With rev-vdW-DF2, we obtain for the band of the bend of SiH bonded to three Si (2 modes per cell) at the reacting site before the step O-H* + HfCl4 → O-HfCl3* + HCl on Si(100)-(2×1) with 0.5 ML OH and 0.5 ML H (one of each on every dimer, OH all on one side of the row) (supercell cross-section 1.2 nm²) (remark: not checked against measurements) an infrared intensity (per cell, field normal to the surface) of 0.2 km/mol.